DFT (r2SCAN) predicts that Br₂I₂Sn (space group C2/c) (pressure: 1 GPa) has a calculated band gap of 2.29 eV. hybrid DFT (HSE06) predicts that HfN₄TiZr₂ (space group Pmm2) has a calculated band gap of 0.00 eV. BLYP gives CoN₂ (space group P2₁/c) (in the unit cell of IrN₂) a calculated band gap of 0.00 eV. HSE06+D3(BJ) gives C₂N₂S₃ (space group Pnma) a calculated band gap of 3.63 eV. PBEsol0 predicts that In7GaTe3Se5 (space group P3m1) (at 1.5 GPa) has a calculated band gap of 1.14 eV. hybrid DFT (HSE06) predicts that HfKLaO₆Ti (space group F4̄3m) has a calculated band gap of 3.92 eV. r2SCAN+D3(BJ) gives BiZnPTe (space group R-3m) (+0.5% biaxial strain in the (0001) plane) a calculated band gap of 0.71 eV. DFT (r2SCAN) gives CsKSeTe (space group P3m1) a calculated band gap of 0.94 eV. HSE06+D3(BJ) predicts that AlBrS (space group P2₁/m) (in the unit cell of AlSCl) has a calculated band gap of 3.82 eV. DFT (r2SCAN) gives CdMgSe₂ (space group P3m1) (+3.6% [112̄0]/[11̄00] shear strain) a calculated band gap of 1.72 eV. r2SCAN+D3(BJ) gives Ga₄S₃Te (space group P1) a calculated band gap of 1.42 eV. OFR2 predicts that LuMgNi₂P₂ (space group P3̄m1) (in the unit cell of MgLaNi₂P₂) has a calculated band gap of 0.00 eV. PBEsol+DMFT predicts that MnCo5Zn6 (space group Cmmm) has a calculated band gap of 0.00 eV. hybrid DFT (HSE06) gives AlAuMg₂Te₄ (space group I4̄2m) a calculated band gap of 2.05 eV. GW (G₀W₀@r2SCAN) gives MoO₆Sr₃ (space group C2/m) (-2.25% [010] uniaxial strain, lateral dimensions fixed) a calculated band gap of 3.94 eV. AM05 gives Ga₄MnNi₅ (space group P4/mmm) a calculated band gap of 0.00 eV. hybrid DFT (HSE06) predicts that Pb₃S₈Zn₅ (space group P3m1) has a calculated band gap of 0.74 eV. DFT (LDA) gives NiRu₂Ti (space group P4/mmm) a calculated band gap of 0.00 eV. hybrid DFT (HSE06) predicts that Co₅IrTaW (space group Amm2) has a calculated band gap of 0.00 eV. hybrid DFT (HSE06) predicts that BaFScSi (space group P4/nmm) has a calculated band gap of 1.38 eV. r2SCAN-L gives AgCo₄Ni₃ (space group P4̄m2) a calculated band gap of 0.00 eV. HISS gives CH₇P₇O₄ (space group Pc) ((100) in-plane biaxial strain of +1%) a calculated band gap of 2.12 eV. MS-B86bl gives GeInMg₂Sr (space group I4mm) (pressure: 1.5 GPa) a calculated band gap of 0.00 eV. evGW0@r2SCAN predicts that CTe₂ (space group Pbcn) (pressure: 1 GPa) has a calculated band gap of 1.40 eV. DFT (PBEsol) gives MgCd2ZnTe4 (space group P3m1) a calculated band gap of 0.95 eV. hybrid DFT (HSE06) gives Cd₂Hg₆S₅Te₃ (space group P3m1) a calculated band gap of 0.00 eV. DFT (PBEsol) predicts that Nb₅V₄W (space group P4/mmm) has a calculated band gap of 0.00 eV. hybrid DFT (HSE06) predicts that MnFe3Co3Pt (space group P4mm) (remark: not the ground state; doubtful: it relaxed to a cell whose proportions differ from the given one's by over 8%) has a calculated band gap of 0.00 eV. revM11 predicts that SrN6 (space group P21/m) (+0.5% uniaxial strain along [100]) has a calculated band gap of 10.34 eV. HISS gives Al₇Ir₄NiRh₂ (space group C2/m) a calculated band gap of 0.00 eV. DFT (r2SCAN) predicts that SrMnIn3 (space group Pm-3m) (+1% uniaxial strain along [001]) has a calculated band gap of 0.00 eV. DD-PBE0 predicts that hexachlorobenzene (C₆Cl₆) ((100) in-plane biaxial strain of +0.5%) has a calculated band gap of 6.12 eV.